{"compound": "Mg2Ir2Ga", "space_group": "P4/mbm", "method": "r2SCAN", "states at the Fermi level per eV per atom of its element (Ir 5d)": 0.18, "states at the Fermi level per eV per atom of its element (Ga 4s)": 0.003, "states at the Fermi level per eV per atom of its element (Ga 4p)": 0.17}